DFT results

Within HSE06 on r2SCAN geometries, an H atom (of a hydroxyl; nearest O at 0.981 and 2.99 Å; its O has In at 2.16 Å (which has 5 O), In at 2.22 Å (5 O), Zn at 2.33 Å (5 O); H at 1.68 Å) at two interstitial H from a split H2 (charge 0; as one H on metal and a hydroxyl; the metals nearest to either H are Zn at 1.6 Å, In at 2.7 Å, In at 2.8 Å, Zn at 2.8 Å and In at 3.1 Å) in a-InGaZnO (In:Ga:Zn = 2:1:2) (remark: such values missed their lab check, which had only other elements; a learned potential made the glass) is found to have an electric quadrupole coupling constant C_Q of the ²H nucleus of 0.257 MHz and a quadrupole asymmetry parameter η of 0.04.
Ru incorporated on the Si sublattice (Ru<sub>Si</sub>) in 3C-SiC (F-43m, cubic) (M<sub>tot</sub> = 1 μ_B at q = +1, M<sub>tot</sub> = 0 μ_B at q = 0) was studied in HISS, where its total mass-weighted distortion ΔQ (+1/0) equals 0.49 amu^½ Å and its maximum displacement of any atom between the q = +1 and q = 0 geometries equals 0.03 Å.
a V_S–H complex near the a-HfO<sub>2</sub>/1L-MoS<sub>2</sub> interface (interface 1, 1.5 Å deep in the monolayer MoS<sub>2</sub>) was studied in HSE06+D3(BJ) (remark: one site in one model; the passivant doesn't stay bonded at the defect; a broken-symmetry spin state; its depth differs with its charge), where its net spin magnetic moment in charge state 0 equals 1 Bohr magnetons, its d(H–O), shortest bond of the H atom, q = 0 equals 0.969 Å, its IAO charge on the hydrogen atom (q = 0) equals 0.35 e and its Hirshfeld spin population of the most spin-polarized atom, Mo, charge state 0 equals 0.64 Bohr magnetons.
One impact of a neutral 25 eV Ar atom on β-Si3N4(0001) with 6.0 F and 6.0 NH per nm² (incident along the normal, aimed at a point 0.1 Å from the highest Si atom, on a line that passes 0.93 Å from F 1.1 Å above the top and 0.10 Å from Si 0.1 Å below the top, slab at 0 K, depths below the host's highest atom, negative above it) was studied in r2SCAN molecular dynamics (remark: one trajectory, not a mean), where its slab kinetic energy at 42.8 fs equals 8.08 eV, its slab kinetic energy at 66.8 fs equals 7.07 eV, its slab kinetic energy at 84.8 fs equals 7.10 eV, its slab kinetic energy at 101.3 fs equals 7.67 eV, its slab kinetic energy at 117.8 fs equals 8.48 eV and its slab kinetic energy at 134.3 fs equals 9.58 eV.